DFT results

We ran r²SCAN on D019 Mn3Ga (P63/mmc) and found that its magnetization is 0.77 T and its spin polarization at E_F is -5 %. Measurements on Mn3Ga (D0_19, P63/mmc) find a saturation magnetisation of 0.0591 T (300 K, sputtered film on Ru (0001)).